Computed values

At the r2SCAN+D3 level, amorphous Ge29As13Sb13Te45 (remark: a learned potential made the glass) shows a formation energy E_f of 0.051 eV/atom.